Q: What does r2SCAN give for a Ga atom (with a share of the trapped electrons; neighbours O at 1.90, 1.95 and 2.03 Å; nearest metal Zn at 2.57 Å; 1.79 Å from the defect) at an O vacancy holding one H (charge -1; as H on metal; the missing O was bonded to 2 Ga and 1 Zn; nearest metals Zn at 1.6 Å, Ga at 1.8 Å, Ga at 1.9 Å, Zn at 3.2 Å and In at 3.3 Å) in amorphous InGaZnO4 (a-InGaZnO4) (remark: such values missed their lab check; a learned potential made the glass; it may ionize in a larger cell; metals trap two of the electrons, and in HSE06 such forms are almost never as stable as charge +1)?
A: The ⁷¹Ga C_Q is -27.2 MHz and the asymmetry parameter of the nuclear quadrupole interaction is 0.54.